DFT results

N_O-H complex near the a-Al2O3/a-In3GaZn2O8 interface, z = 0.1 Å into amorphous In3GaZn2O8, with z = 0 at interface 1 by r2SCAN (remark: one site in one model; the passivant doesn't stay bonded at the defect; its depth differs with its charge; this method missed its lab check) → O-H bond length (charge state +5) 0.981 Å, harmonic O-H stretch wavenumber (charge state +5) 3419 cm-1, anharmonic O-H stretch wavenumber (charge state +5) 3137 cm-1, harmonic O-D stretch wavenumber (charge state +5) 2489 cm-1, anharmonic O-D stretch wavenumber (charge state +5) 2342 cm-1